First-principles data

monoclinic zirconium(IV) oxide, Nb_Zr-v_O complex, charge -1, spin 1, on the O site with 4 Zr at a mean 2.21 Å, about C1 symmetry, nucleus: Zr with 6 O at 2.01 to 2.32 Å, 3.3 Å from the atom with the most spin by DD-PBE0 on HSE06 geometries (remark: not checked against measurements) → quadrupole coupling eQVzz/h of ⁹¹Zr -25.9 MHz